Calculated properties

antimonselite (Sb2Se3), Ba dopant on a Sb site, on the 4c site with 6 Se neighbours at a mean 2.95 Å, with the pure elements as reservoirs / r²SCAN+rVV10 with HSE06 band edges (remark: not checked against measurements) / E_form (EF at midgap): -3.91 eV / favoured charge state with the Fermi energy at the middle of the band gap: -1 e
gaseous CuF(vtms), name: fluoro(vinyltrimethylsilane)copper / binary-encounter-Bethe (BEB) theory on G0W0 levels//ωB97X-D3(BJ) (remark: not checked against measurements) / Maxwellian electron-impact ionization rate coefficient at Te = 2 eV: 3.4e-16 m³/s / Maxwellian electron-impact ionization rate coefficient at Te = 3 eV: 3.2e-15 m³/s / Maxwellian electron-impact ionization rate coefficient at Te = 5 eV: 2.3e-14 m³/s / Maxwellian electron-impact ionization rate coefficient at Te = 10 eV: 1.3e-13 m³/s
amorphous oxide of Ga and Zn in the atomic ratio 2:1, Ga atom (bonded to 4 O; 3.54 Å from the defect) at interstitial H (charge -1; as a hydroxyl; nearest metals Zn at 2.4 Å, Ga at 2.4 Å, Ga at 2.4 Å, Zn at 2.5 Å and Ga at 2.6 Å) / r²SCAN (remark: such values missed their lab check; a learned potential made the glass; metals trap two of the electrons; includes a lasting rearrangement of the glass; the sign means little, as η is near 1) / C_Q (e²qQ/h) of ⁷¹Ga: 13.9 MHz / ηQ: 0.91
amorphous oxide with a metal composition of In:Ga:Zn = 3:2:1, O atom (bonded to 3 In and 1 Ga; 3.80 Å from the defect) at an O vacancy (charge 0; the missing O was bonded to 3 In; nearest metals In at 1.9 Å, In at 1.9 Å, In at 2.5 Å, In at 3.0 Å and Ga at 3.4 Å) / r²SCAN (remark: such values missed their lab check; a learned potential made the glass) / NQCC C_Q for ¹⁷O: -1.89 MHz / ηQ: 0.88